Computed values

According to DFT-r2SCAN, a Ga atom (bonded to 5 O; 2.45 Å from the defect) at interstitial H (charge +1; as a hydroxyl; nearest metals Ga at 2.4 Å, In at 2.6 Å, Ga at 2.7 Å, Ga at 2.7 Å and In at 3.2 Å) in amorphous indium gallium zinc oxide with an atomic ratio of In:Ga:Zn = 3:2:1 (remark: such values missed their lab check; a learned potential made the glass) has a ⁷¹Ga QCC (C_Q) of -17.4 MHz and a η (EFG) of 0.74. At the LAK on r2SCAN geometries level, a Ga atom (with a share of the trapped electrons; neighbours O at 1.89, 1.92 and 2.00 Å; nearest metal In at 2.75 Å; 1.61 Å from the defect) at an O vacancy with one H 2.3 Å away (charge -1; as H on metal; the missing O was bonded to 1 In, 2 Ga and 1 Zn; the metals nearest to the vacant site are Ga at 1.6 Å, In at 1.7 Å, Ga at 2.5 Å, Zn at 2.6 Å and In at 3.7 Å) in amorphous In-Ga-Zn oxide (In:Ga:Zn = 1:2:1) (remark: such values missed their lab check; a learned potential made the glass; metals trap two of the electrons, and in HSE06 such forms are almost never as stable as charge +1) shows a ⁷¹Ga QCC (C_Q) of -24.6 MHz and a η (EFG) of 0.80. According to HSE06 on r2SCAN geometries, a Ga atom (bonded to 4 O; 2.82 Å from the defect) at an O vacancy (charge +2; the missing O was bonded to 2 In, 1 Ga and 1 Zn; nearest metals Zn at 2.0 Å, Ga at 2.5 Å, In at 2.6 Å, In at 2.7 Å and Ga at 2.8 Å) in amorphous indium gallium zinc oxide with an atomic ratio of In:Ga:Zn = 2:1:2 (remark: such values missed their lab check; a learned potential made the glass) has a ⁷¹Ga QCC (C_Q) of 15.2 MHz. At the DFT-r2SCAN level, a Ga atom (bonded to 4 O at 1.78 to 1.87 Å) in amorphous indium gallium zinc oxide with an atomic ratio of In:Ga:Zn = 2:3:1 (quenched structure 4, no defects) (remark: such values missed their lab check; a learned potential made the glass) shows a ⁷¹Ga QCC (C_Q) of -15.5 MHz and a η (EFG) of 0.28. At the LAK on r2SCAN geometries level, a Ga atom (bonded to 4 O; 2.99 Å from the defect) at interstitial H (charge -1; as H on metal; nearest metals Ga at 1.8 Å, In at 1.9 Å, Ga at 2.8 Å, Ga at 3.0 Å and Zn at 3.2 Å) in amorphous indium gallium zinc oxide with an atomic ratio of In:Ga:Zn = 1:4:1 (remark: such values missed their lab check; a learned potential made the glass; usually not the lowest form at this charge) shows a ⁷¹Ga QCC (C_Q) of 15.0 MHz. According to LAK on r2SCAN geometries, a Ga atom (neighbours O at 1.83, 1.87 and 1.87 Å; H at 1.69 Å; nearest metal Ga at 2.99 Å; 1.69 Å from the defect) at an O vacancy holding one H (charge +1; as H on metal; the missing O was bonded to 3 Ga; nearest metals Ga at 1.7 Å, Ga at 1.9 Å, Ga at 2.8 Å, Ga at 2.9 Å and Ga at 3.2 Å) in am-Ga$_{2}$O$_{3}$ (remark: such values missed their lab check; a learned potential made the glass; the sign means little, as η is near 1) has a ⁷¹Ga QCC (C_Q) of -10.4 MHz and a η (EFG) of 0.93. At the HSE06 on r2SCAN geometries level, a Ga atom (bonded to 4 O; 3.24 Å from the defect) at an O vacancy holding two H (charge +2; as one H on metal and a hydroxyl; the missing O was bonded to 3 Ga; nearest metals Ga at 1.8 Å, Ga at 2.1 Å, Ga at 2.1 Å, Ga at 3.1 Å and Ga at 3.6 Å) in amorphous indium-gallium oxide (1:5 In:Ga) (remark: such values missed their lab check; a learned potential made the glass) shows a ⁷¹Ga QCC (C_Q) of -14.8 MHz. According to HSE06 on r2SCAN geometries, a Ga atom (neighbours O at 1.78, 1.83, 1.87 and 1.91 Å; nearest metal Ga at 3.12 Å; 2.39 Å from the defect) at interstitial H (charge +1; as a hydroxyl; nearest metals Ga at 2.4 Å, Ga at 2.5 Å, Ga at 2.5 Å, Zn at 3.0 Å and Ga at 3.1 Å) in amorphous gallium-zinc oxide (5:1 Ga:Zn) (remark: such values missed their lab check; a learned potential made the glass) has a ⁷¹Ga QCC (C_Q) of 22.7 MHz and a η (EFG) of 0.48.